Crystal  Space group  Case  Functional  Distance from the Pb atom to its nearest neighbour, Sb (charge +1) [Å]  Displacement of the Pb atom from the lattice site (charge +1) [Å]  Distance from the Pb atom to its nearest neighbour, Sb (charge 0) [Å]  Displacement of the Pb atom from the lattice site (charge 0) [Å]  Distance from the Pb atom to its nearest neighbour, Sb (charge -1) [Å]  Displacement of the Pb atom from the lattice site (charge -1) [Å]
GaAlSb$_{2}$  P-4m2  Pb substituting for Ga ($\mathrm{Pb_{Ga}}$), an ordered alloy  DD-RSH-CAM  2.84  0.02  2.91  0.10  2.97  0.60